{"compound": "protonolysis reaction SiHClI2(g) + HI(g) → SiHI3(g) + HCl(g)", "method": "CCSD(T)//ωB97X-D3(BJ)", "remark": "the same calculation in ωB97M-V missed its lab check on activation energies; its basis overbinds saddles with such heavy atoms, so the barrier is probably too low", "H(TS) − H(separated reactants) at 298 K on the singlet (S = 0) surface [kJ/mol]": 168.0}
{"compound": "gas-phase oxidative addition of HF to Rh(acac) to give RhH(acac)F", "system": "acac: acetylacetonate", "method": "CCSD(T)//ωB97X-D3(BJ)", "remark": "the same calculation in ωB97M-V missed its lab check on activation energies; a ground state's spin is unsure; its basis overbinds saddles with such heavy atoms, so the barrier is probably too low", "H(TS) − H(separated reactants) at 298 K on the singlet (S = 0) surface [kJ/mol]": -20.0}
{"compound": "the gas-phase protolysis W(CH3O)2F4 + CH3OH → W(CH3O)3F3 + HF", "method": "ωB97M-V//ωB97X-D3(BJ)", "remark": "this method missed its lab check on activation energies", "H(TS) − H(separated reactants) at 298 K on the singlet (S = 0) surface [kJ/mol]": 47.3}
{"compound": "gas-phase reaction HfCpCl3 + Si(OCH3)(OSiH3)3 → Hf(CH3O)Cl3 + Si(OSiH3)3(cyclo[CHCHCHCHCH])", "system": "second reactant: a molecular model of a methoxy group; surface modeled: silica", "method": "ωB97M-V//ωB97X-D3(BJ)", "remark": "not checked against measurements; another of the model's groups binds in the highest saddle, which may lie too low", "H(TS) − H(separated reactants) at 298 K on the singlet (S = 0) surface [kJ/mol]": 111.6}
{"compound": "gas-phase protolysis TiCp(OH)2Cl + H2O → TiCp(OH)3 + HCl", "method": "r2SCAN-D4//ωB97X-D3(BJ)", "remark": "the same calculation in ωB97M-V missed its lab check on activation energies; the saddle lies below the separated products", "H(TS) − H(separated reactants) at 298 K on the singlet (S = 0) surface [kJ/mol]": 14.7}
{"compound": "gas-phase reaction NiI2 + NH3 → NiI(NH2) + HI", "method": "CCSD(T)//PBE0-D3(BJ)", "remark": "not checked against measurements; the saddle lies below the separated products; the program warned about an electronic state; the barrier from the reactants' complex may be much higher", "enthalpy of activation at 298 K (one step, relative to separated reactants) [kJ/mol]": 80.0}
{"compound": "RuF5 + GeH4 → RuHF4 + GeH3F (gas-phase ligand exchange)", "method": "PBE0-D3(BJ)//ωB97X-D3(BJ)", "remark": "not checked against measurements", "transition-state enthalpy relative to the free reactants at 298 K for the quartet pathway [kJ/mol]": -38.9}
{"compound": "the gas-phase protolysis SiH3N(CH3)2 + (CH3)3CNH2 → SiH3NHC(CH3)3 + HN(CH3)2", "method": "PW6B95-D3(BJ)//ωB97X-D3(BJ)", "remark": "the same calculation in ωB97M-V missed its lab check on activation energies", "H(TS) − H(separated reactants) at 298 K on the singlet (S = 0) surface [kJ/mol]": 103.7}
{"compound": "gas-phase oxidative addition of H2S to RhCl3 to form RhH(SH)Cl3", "method": "r2SCAN-D4//ωB97X-D3(BJ)", "remark": "the same calculation in ωB97M-V missed its lab check on activation energies; the saddle lies below the product; a ground state's spin is unsure", "H(TS) − H(separated reactants) at 298 K on the triplet (S = 1) surface [kJ/mol]": -58.2}
{"compound": "gas-phase silylation Ti(CH3)2Cp2 + Si2H6 → Ti(SiH3)(CH3)Cp2 + SiH3CH3", "method": "PW6B95-D3(BJ)//ωB97X-D3(BJ)", "remark": "not checked against measurements; part of the path wasn't followed, so the barrier may be higher", "H(TS) − H(separated reactants) at 298 K on the singlet (S = 0) surface [kJ/mol]": 175.0}
{"compound": "protolytic ligand substitution of RhCl(CO)2(g) with CH3C(O)OH(g) that produces Rh(CH3C(O)O)(CO)2(g) and releases HCl(g)", "method": "r2SCAN-D4//ωB97X-D3(BJ)", "remark": "the same calculation in ωB97M-V missed its lab check on activation energies", "H(TS) − H(separated reactants) at 298 K on the singlet (S = 0) surface [kJ/mol]": -34.8}
{"compound": "protolytic ligand substitution of Ga(CH3)3(g) with CH3CH(CH3)OH(g) that produces Ga(CH3CH(CH3)O)(CH3)2(g) and releases CH4(g)", "method": "PBE0-D3(BJ)//ωB97X-D3(BJ)", "remark": "the same calculation in ωB97M-V missed its lab check on activation energies", "H(TS) − H(separated reactants) at 298 K on the singlet (S = 0) surface [kJ/mol]": 22.3}
{"compound": "Si(CH3)4 + GeH4 → SiH(CH3)3 + GeH3CH3 (gas-phase ligand exchange)", "method": "PW6B95-D3(BJ)//ωB97X-D3(BJ)", "remark": "not checked against measurements", "H(TS) − H(separated reactants) at 298 K on the singlet (S = 0) surface [kJ/mol]": 327.7}
{"compound": "the gas-phase oxygen transfer Ir(Me-amd)(CO) + N2O → IrO(Me-amd)(CO) + N2", "system": "Me-amd: N,N'-dimethylacetamidinate", "method": "PW6B95-D3(BJ)//ωB97X-D3(BJ)", "remark": "the same calculation in ωB97M-V missed its lab check on activation energies; strong spin-orbit coupling is left out; a far lower saddle may exist", "H(TS) − H(separated reactants) at 298 K on the singlet (S = 0) surface [kJ/mol]": 1.5}
{"compound": "VCl4 + SiH2I2 → VCl3I + SiH2ClI (gas-phase ligand exchange)", "method": "ωB97M-V//ωB97X-D3(BJ)", "remark": "not checked against measurements", "298 K activation enthalpy for the doublet channel measured from the separated-reactant asymptote [kJ/mol]": 96.3}
{"compound": "reaction MoOCl3 + HN(CH3)2 → MoO(N(CH3)2)Cl2 + HCl in the gas phase", "method": "PBE0-D3(BJ)//ωB97X-D3(BJ)", "remark": "the same calculation in ωB97M-V missed its lab check on activation energies", "298 K activation enthalpy for the doublet channel measured from the separated-reactant asymptote [kJ/mol]": 6.3}